Simulation summary

Crystal & Space group & Method & Result \\
\hline
LaGdCl6 & No. 146 & hybrid DFT (HSE06) & calculated minimum direct energy gap 6.30 eV \\
Mg2Fe3Ni9P7 & No. 174 & DFT (r2SCAN) & magnetic moment 0.00 Bohr magnetons per atom \\
Rb2BaSiO4 & P213 & hybrid DFT (HSE06) & calculated minimum direct energy gap 5.57 eV \\
CuIn2PS2 & No. 119 & hybrid DFT (HSE06) & calculated band gap 1.04 eV \\